Calculated properties

According to r2SCAN+rVV10, a (101)-oriented PrRbTe$_{4}$ surface (P4/nbm, no. 125) (Te termination above Te and RbPr) (remark: 4f levels left out) has an onset of empty surface states below the bulk CB edge of 0.20 eV and a direction-averaged surface stress (tensile positive) of 0.0 N/m.

At the DFT-HSE06 level, the F-Ga pair (F$_\text{O}$–Ga$_\text{Sn}$) in rutile O$_{2}$Sn (P4$_{2}$/mnm, no. 136) shows a total spin moment for q = +1 of 1 μB and a total spin moment for q = 0 of 0 μB.

At the r2SCAN with HSE06 band edges level, K on the Ba site (K$_\text{Ba}$) in Al$_{4}$BaS$_{7}$ (Pmn2$_{1}$, no. 31) shows a charge-state transition level (0/−) referenced to the VBM of 0.88 eV and a charge-state transition level (0/−) under the CBM of 3.27 eV.

At the r2SCAN with HSE06 band edges level, N on the O site (N$_\text{O}$) in Na$_{2}$O$_{2}$Pd (Immm, no. 71) shows a luminescence band width at 300 K for capture of a hole by the defect with charge -1 of 0.39 eV.

At the DFT-r2SCAN level, a (10$\bar{1}$4)-oriented HfMgN$_{2}$ surface (R$\bar{3}$m, no. 166) (HfMgN2 termination above HfMgN2) shows a shift of the outer N atoms toward the vacuum, relative to the slab midplane of -0.02 Å, a shift of the outer Hf atoms toward the vacuum, relative to the slab midplane of -0.07 Å and a shift of the outer Mg atoms toward the vacuum, relative to the slab midplane of -0.04 Å.

According to DFT-r2SCAN, the (210) surface of ullmannite-type IrSbSe (P213) (ending in Sb over Ir, from the bulk band edges) has an EA of 3.9 eV.

At the DFT-HSE06 level, a (110)-oriented As$_{4}$BeMgSn$_{2}$ surface (I$\bar{4}$, no. 82) (BeSnAs$_{2}$ termination above As, from the bulk band edges) shows an EA of 4.3 eV.

At the CCSD(T) embedded in RPA+ level, migration of the In$_\text{Si}$–Va$_\text{Si}$ pair in Si (singly negative) (remark: In r2SCAN, at the lowest form, the triplet lies only +0.02 eV from the closed shell before it relaxes, and it has a path only in the smaller cell; r2SCAN's value in the smaller cell, where this and the later corrections are taken, differs from the larger cell's by 0.20 eV; The program warned of gap_may_close; The program warned of embedding_orbital_count_uncertain and gap_may_close; this method missed its lab check) shows a ΔE$_{m}$ for three-dimensional migration of 2.21 eV.

According to DFT-r2SCAN, a (103)-oriented Be$_{3}$O$_{4}$Zn surface (I$\bar{4}$2m, no. 121) (half a layer of Zn termination above O, from the bulk band edges) has an EA of 1.4 eV.

According to DFT-r2SCAN, the C-La pair (C$_\text{Al}$–La$_\text{Al}$) in alpha-Al$_{2}$O$_{3}$ (R$\bar{3}$c, no. 167) has an E$_{bind}$ (positive if bound) for C$_\text{Al}$[+] + La$_\text{Al}$[+] ⇌ (C$_\text{Al}$–La$_\text{Al}$)[2+] of 0.99 eV, an E$_{bind}$ (positive if bound) for C$_\text{Al}$[+] + La$_\text{Al}$[0] ⇌ (C$_\text{Al}$–La$_\text{Al}$)[+] of 0.76 eV, an E$_{bind}$ (positive if bound) for C$_\text{Al}$[0] + La$_\text{Al}$[0] ⇌ (C$_\text{Al}$–La$_\text{Al}$)[0] of 0.94 eV and an E$_{bind}$ (positive if bound) for C$_\text{Al}$[−] + La$_\text{Al}$[0] ⇌ (C$_\text{Al}$–La$_\text{Al}$)[−] of 1.01 eV.

According to DFT-r2SCAN, a (11$\bar{1}$)-oriented AgAlSSe surface (Cc, no. 9) (Ag termination above S, from the bulk band edges) has an ionization energy of 6.0 eV.

At the r2SCAN with HSE06 band edges level, F on the O site (F$_\text{O}$) in O$_{5}$Ta$_{2}$ (Cm, no. 8) (4b (0.43 0.27 0.38), allowed μ$_{i}$ giving the lowest defect E$_{form}$) (remark: further charges may be stable) shows a defect formation energy E^f for a mid-gap Fermi level of 0.42 eV.